Q: What does PBEsol give for a 2D form of TiZrSnSe₆?
A: The avg. NN distance rNN is 2.590 Å, the distance between the outermost atomic planes is 3.139 Å, the length of lattice vector a is 6.400 Å and the average Ti-site bond length (6 nearest neighbors) is 2.561 Å.

Q: What does LDA give for Ni9GaAl2 in P4/mmm (+3% uniaxial strain along [100], other dimensions held)?
A: The avg. NN distance rNN is 2.465 Å, the minimum first-shell coordination distance d_min of Ga is 2.466 Å and the d_max from Ga to its first coordination shell is 2.505 Å.

Q: What does PBE give for ordered Ba₀.₅Ca₀.₅F₂ in R3̄m, no. 166 (+2% biaxial strain parallel to (0001), zero out-of-plane strain)?
A: The avg. NN distance rNN is 2.471 Å, the minimum first-shell coordination distance d_min of F is 2.279 Å and the d_max from F to its first coordination shell is 3.200 Å.

Task: estimate the PBE result for Fe₂Pt₃PdNi₂ in Pmm2, no. 25 (with the lattice vectors of Fe₂Co₃PdNi₂).
Answer: avg. NN distance rNN 2.490 Å and average Pt-site bond length (12 nearest neighbors) 2.564 Å

Q: What does PBEsol give for Mn₆AuAlC₂ in P4/mmm, no. 123 (with the lattice vectors of Mn₆CuAlC₂)?
A: The avg. NN distance rNN is 2.032 Å and the average Au-site bond length (12 nearest neighbors) is 2.724 Å.

Q: What does PBEsol give for In₂Al₂S₅O in C2, no. 5 (+2% strain along the [100] axis, no transverse cell relaxation)?
A: The avg. NN distance rNN is 2.262 Å, the minimum first-shell coordination distance d_min of Al is 2.042 Å and the d_max from Al to its first coordination shell is 2.042 Å.

Task: estimate the PBEsol result for Hf2NiCu in Amm2 (+1% biaxial strain in the (001) plane, other dimensions held).
Answer: avg. NN distance rNN 2.632 Å, minimum first-shell coordination distance d_min of Cu 2.568 Å and d_max from Cu to its first coordination shell 2.737 Å

Q: What does LDA give for a 2D form of PdTaNbSe₆ (biaxial in-plane strain ε = +2.4%)?
A: The avg. NN distance rNN is 2.513 Å, the distance between the outermost atomic planes is 3.816 Å, the minimum first-shell coordination distance d_min of Pd is 2.434 Å and the d_max from Pd to its first coordination shell is 2.450 Å.

Q: What does PBE give for a 2D form of ordered VOCl₀.₅Br₀.₅ (biaxial in-plane strain ε = +2.4%)?
A: The avg. NN distance rNN is 2.140 Å, the distance between the outermost atomic planes is 5.101 Å, the minimum first-shell coordination distance d_min of V is 1.975 Å and the d_max from V to its first coordination shell is 2.393 Å.

Q: What does PBEsol give for Li₃Ga in Fm3̄m, no. 225 (remark: doubtful)?
A: The avg. NN distance rNN is 2.721 Å, the length of lattice vector a is 6.284 Å and the average Ga-site bond length (12 nearest neighbors) is 2.862 Å.

Task: estimate the PBEsol result for cubic SrSnO₃ in Pm3̄m, no. 221 (remark: doubtful).
Answer: avg. NN distance rNN 2.201 Å, length of lattice vector a 4.066 Å and average Sn-site bond length (6 nearest neighbors) 2.033 Å

Q: What does PBE give for alpha′-CoFe (-3% strain along the [110] axis, no transverse cell relaxation)?
A: The avg. NN distance rNN is 2.412 Å, the minimum first-shell coordination distance d_min of Fe is 2.412 Å and the d_max from Fe to its first coordination shell is 2.461 Å.

Task: estimate the PBEsol result for ordered Sn₀.₂₅Ge₀.₇₅ in P3m1, no. 156 (+3% [11̄00]/[112̄0] shear strain).
Answer: avg. NN distance rNN 2.518 Å, minimum first-shell coordination distance d_min of Sn 2.590 Å and d_max from Sn to its first coordination shell 2.662 Å

Q: What does PBE give for Ta₂NbSi₆ in C222, no. 21 (+1.6% biaxial strain parallel to (100), zero out-of-plane strain)?
A: The avg. NN distance rNN is 2.622 Å, the minimum first-shell coordination distance d_min of Si is 2.606 Å and the d_max from Si to its first coordination shell is 2.901 Å.

Q: What does PBEsol give for Na₂FeO₃ in Cmc2₁, no. 36 (+1% biaxial strain parallel to (001), zero out-of-plane strain)?
A: The avg. NN distance rNN is 1.941 Å, the minimum first-shell coordination distance d_min of Na is 2.328 Å and the d_max from Na to its first coordination shell is 2.403 Å.

Q: What does PBE give for wurtzite InSb (+2.4% strain along the [11̄00] axis, no transverse cell relaxation)?
A: The avg. NN distance rNN is 2.892 Å, the minimum first-shell coordination distance d_min of Sb is 2.892 Å and the d_max from Sb to its first coordination shell is 2.907 Å.